First-principles data

compound  case  functional  remark  result
unsupported (-111) nanosheet comprising 5 cationic layers of m-HfO2 (P21/c)  both in-plane lattice parameters strained by +3%, bare faces  one-shot HSE06 on r2SCAN+rVV10 orbitals and geometries  not checked against measurements; the k-mesh can miss a band edge  ionisation energy (mean of both faces) 7.46 eV; electron affinity (mean of both faces) 1.94 eV; calculated band gap (counting any surface states) 5.51 eV
unsupported (011) nanosheet comprising 6 cationic layers of orthorhombic Pca21-Hf0.5Zr0.5O2  polar c axis, alternating Hf/Zr planes, (1×2) surface cell, 1 O²⁻ added to the positive face and as many removed from the negative face per 75 Å²  r2SCAN+rVV10  not checked against measurements; the k-mesh can miss a band edge  ionisation energy (polarization's positive face) 6.22 eV; ionisation energy (polarization's negative face) 5.93 eV; electron affinity (polarization's positive face) 2.26 eV; electron affinity (polarization's negative face) 1.97 eV; calculated band gap (counting any surface states) 3.96 eV
unsupported (001) nanosheet comprising 7 cationic layers of orthorhombic Pca21-ZrO2  polar axis [001], no adsorbates, faces labeled by the initial (as-cut) polarization direction  r2SCAN+rVV10  not checked against measurements; the film left that phase as it relaxed, and what it became depends on the search; the k-mesh can miss a band edge  ionisation energy (polarization's positive face) 7.40 eV; ionisation energy (polarization's negative face) 7.35 eV; electron affinity (polarization's positive face) 3.41 eV; electron affinity (polarization's negative face) 3.37 eV; calculated band gap (counting any surface states) 3.99 eV